Calculated properties

α-cristobalite SiO2(101) slab bearing 4.9 single silanols (≡Si-OH) per square nanometer of surface, band of the bend of SiH bonded to two N and O (the higher in wavenumber of 2 such; one mode per cell) at the reacting site after the step Hf-O-H* + SiH(NMe2)3 → Hf-O-SiH(NMe2)2* + HNMe2 (earlier: HfCl4 binds at O-H and loses Cl as HCl, then H2O replaces the grafted group's Cl with OH, releasing HCl (three times)), 1.6 nm² per periodic cell / rev-vdW-DF2 (remark: such values missed their lab check in r2SCAN+rVV10; the product may have lower forms) / harmonic wavenumber 842 cm^-1